Simulation summary

Co3Ni4Cu (P3m1), -2% biaxial strain in the (10-10) plane by DFT (PBEsol) -> lattice constant c 15.77 Å, density 9.610 g/cm³, mean distance to the nearest neighbour 2.399 Å, shortest distance from Cu to its first shell of neighbours 2.407 Å, longest distance from Cu to its first shell of neighbours 2.487 Å, strain normal to the (10-10) plane 1.681 %
SnPdAuIn (P3m1, No. 156) by DFT (PBEsol) (remark: doubtful) -> lattice constant c 5.484 Å
NiCoFe (I4mm, No. 107), ε_biax = +2% in the (100) plane by DFT (PBE) -> lattice constant c 11.04 Å, density 8.374 g/cm³, mean distance to the nearest neighbour 2.452 Å, shortest distance from Fe to its first shell of neighbours 2.452 Å, longest distance from Fe to its first shell of neighbours 2.580 Å, strain normal to the (100) plane -1.517 %
AgMo6S8 Chevrel phase, -0.75% strain applied along the [1-100] axis by DFT (PBE) -> lattice constant c 10.84 Å, density 5.650 g/cm³, mean distance to the nearest neighbour 2.424 Å, shortest distance from S to its first shell of neighbours 2.412 Å, longest distance from S to its first shell of neighbours 2.477 Å, mean transverse strain 0.222 % [observed: unstrained AgMo6S8 (rhombohedral, R-3): a = 9.32, c = 10.83 Å (hexagonal axes)]